DFT results

compound & space group & case & method & remark & result & experimental value \\
\hline
orthorhombic IrPt$_{7}$ & Cmmm, no. 65 & substitutional silver impurity at the iridium site, sublattice concentration 1/4 & PBEsol & - & energy of substitution -0.16 eV & - \\
cubic MgO (magnesium oxide) & Fm$\bar{3}$m, no. 225 & (110)-oriented surface, 4.5 Å slab & LAK & doubtful: it includes the strain energy of another functional's geometry & E$_{surf}$ 2.60 J m-2 & MgO (Fm-3m): mean surface energy = 1 J/m² (298 K, in vacuum) \\